DFT (r2SCAN) run on MgYSc2O in P4/mmm finished: resistivity from phonons at 300 K (in the basal plane) = 35.00 μΩ cm, resistivity from phonons at 300 K (along c) = 35.14 μΩ cm, electron-phonon coupling constant λ = 0.278, electrons' mean free path at 300 K = 6.521 nm